[GGA-PBE] trigonal ScCu2InO4 (P-3m1, trigonal), +2% uniaxial deformation along [1-100]: average transverse strain = -0.459 %